DFT results

Q: What does r²SCAN+rVV10 with dielectric-dependent hybrid r²SCAN band edges give for the cubic SiGe (110)/cubic Si (110) interface (remark: not checked against measurements)?
A: The valence offset (film less substrate) is 0.44 eV and the conduction offset (film less substrate) is 0.35 eV.
In the lab, the interface of Si with Si0.5Ge0.5 shows a valence band offset of 240 meV (Si0.5Ge0.5's edge is the higher, film, strained, on Si0.75Ge0.25 buffer, error 60 meV, in situ x-ray photoemission) and a conduction band offset of 185 meV (Si0.5Ge0.5's edge is the higher, film, 298 K, strain-symmetrized superlattice, I-V transport).

Task: estimate the r²SCAN+rVV10 with HSE06 band edges result for the orthorhombic Ba3GeO (010)/tetragonal Ba2ZrS4 (001) interface.
Answer: valence offset (film less substrate) 1.80 eV and conduction offset (film less substrate) 1.02 eV

Task: estimate the r²SCAN+rVV10 with HSE06 band edges result for the cubic Ba2MgWO6 (100)/tetragonal ZrO2 (001) interface.
Answer: valence offset (film less substrate) 0.75 eV and conduction offset (film less substrate) -0.65 eV

Task: estimate the r²SCAN+rVV10 with HSE06 band edges result for Fd-3m MgAl2O4(100) on Fm-3m GeTe(100).
Answer: valence offset (film less substrate) -4.69 eV and conduction offset (film less substrate) 2.29 eV

Q: What does r²SCAN+rVV10 with HSE06 band edges give for the hexagonal BN (0001)/orthorhombic NaAlF4 (010) interface?
A: The valence offset (film less substrate) is 3.47 eV and the conduction offset (film less substrate) is -0.31 eV.

Q: What does r²SCAN+rVV10 with HSE06 band edges give for the tetragonal KN3 (001)/cubic PbSe (100) interface?
A: The valence offset (film less substrate) is -2.49 eV.

Q: What does r²SCAN+rVV10 with dielectric-dependent hybrid r²SCAN band edges give for the tetragonal CuInSe2 (110)/cubic SiGe (110) interface (remark: not checked against measurements)?
A: The valence offset (film less substrate) is -0.63 eV and the conduction offset (film less substrate) is -0.87 eV.

Task: estimate the r²SCAN+rVV10 with HSE06 band edges result for the tetragonal NaMgAs (001)/hexagonal BeO (10-10) interface.
Answer: valence offset (film less substrate) 3.99 eV and conduction offset (film less substrate) -3.85 eV